First-principles data

## Ru(0001)/m-ZrO2(001) (P21/c)/Ru(0001) capacitor under short-circuit boundary conditions, 8 cation planes thick, clamped to the polar phase's lattice, twofold axis a along the polar phase's long axis, hcp Ru strained to fit the film, abrupt single-domain model
r2SCAN+rVV10 results
remark: not checked against measurements
min. principal electrode strain for lattice matching to the film (tensile > 0): -5.5 %
major principal strain imposed on the electrode to fit the film (positive in tension): 3.2 %

## monoclinic HfO2 (P21/c), W on Hf's site, net spin 0 μB at charge +2 and 1 μB at charge +1
HISS results
remark: such values missed their lab check
energy released on relaxing charge state +2 from the equilibrium geometry of charge state +1 to its own: 0.98 eV
S (q = +2, from the q = +1 geometry): 18
accepting-mode phonon energy ħΩ for charge state +2, along the +2/+1 configuration coordinate: 49 meV
energy released on relaxing charge state +1 from the equilibrium geometry of charge state +2 to its own: 1.02 eV
S (q = +1, from the q = +2 geometry): 19
accepting-mode phonon energy ħΩ for charge state +1, along the +2/+1 configuration coordinate: 49 meV